Simulation summary

V₈Sn intermetallic in #139; N12 (remark: doubtful: it includes the strain energy of another functional's geometry); formation energy -0.04 eV/atom
SrPbZn₂O₂S₂ in #156, 2D form, 1 monolayer; HSE06 (remark: doubtful: it includes the strain energy of another functional's geometry); formation energy -1.28 eV/atom